Simulation summary

Within HSE06 on r2SCAN geometries, an O atom (bonded to 2 In and 1 Ga; 2.37 Å from the defect) at interstitial H (charge +1; as a hydroxyl; nearest metals Ga at 2.4 Å, Zn at 2.6 Å, Ga at 3.2 Å, In at 3.2 Å and Ga at 3.4 Å) in low-density non-crystalline InGaZnO<sub>4</sub> (mass density 4.75 g/cm³) (remark: such values missed their lab check; a learned potential made the glass; includes a lasting rearrangement of the glass; the sign means little, as η is near 1) is found to have an oxygen-17 quadrupolar coupling C_Q of 4.32 MHz.

Within HSE06 on r2SCAN geometries, an O atom (bonded to 2 Ga and 2 Zn; 1.78 Å from the defect) at an O vacancy holding one H (charge -1; as H on metal; the missing O was bonded to 2 Ga and 2 Zn; nearest metals Ga at 1.3 Å, Zn at 1.8 Å, Zn at 2.0 Å, Zn at 3.1 Å and Ga at 3.6 Å) in amorphous In-Ga-Zn oxide (In:Ga:Zn = 1:3:6) (remark: such values missed their lab check; a learned potential made the glass; metals trap two of the electrons, and in HSE06 such forms are almost never as stable as charge +1; includes a lasting rearrangement of the glass) is found to have an oxygen-17 quadrupolar coupling C_Q of 2.78 MHz.